DFT results

According to r2SCAN+rVV10, Li$_2$HgSiTe$_4$ (I$\bar{4}$2m) has a ρ$_{calc}$ of 5.22 g cm⁻³, an E$_{hull}$ (compound itself excluded from the hull) of 8 meV per atom and an atomization energy per atom of 2.87 eV per atom.

According to r²SCAN, BaTl2In2 (I4/mmm) has a ρ$_{calc}$ of 8.11 g cm⁻³, an atomization energy per atom of 2.61 eV per atom and a total density of states (TDOS) at E$_F$ of 0.372 per eV per atom.

At the GGA-PBEsol level, KN3Ti2 (P-3m1) shows a calculated direct gap E$_g$^dir of 1.37 eV.

According to r2SCAN+rVV10, HgBr$_2$ (mercuric bromide) (P4$_2$/mnm) has a ρ$_{calc}$ of 6.20 g cm⁻³, an E$_{hull}$ (compound itself excluded from the hull) of 29 meV per atom and an atomization energy per atom of 1.75 eV per atom. Measurements on HgBr2 (Cmc21) find a cohesive energy of 109.1 kcal/mol (298 K). Measurements on HgBr2 (rhombic, Cmc21) find a density of 6.109 g/cm³ (298 K).

According to r²SCAN, CaYSe$_2$ (P4/mmm) has a ΔH$_f$ of -2.15 eV per atom.

At the rev-vdW-DF2 level, SrPb(TeO$_3$)$_2$ (Pm) shows a ρ$_{calc}$ of 6.38 g cm⁻³ and an E$_{hull}$ (compound itself excluded from the hull) of 34 meV per atom.

At the optB86b-vdW level, PbGeBr2Cl2 (Pm) shows a ρ$_{calc}$ of 4.80 g cm⁻³.

According to r²SCAN, Sr3(BO3)2 (R-3c) has a ρ$_{calc}$ of 4.26 g cm⁻³, an E$_{hull}$ (compound itself excluded from the hull) of -80 meV per atom and an atomization energy per atom of 6.26 eV per atom.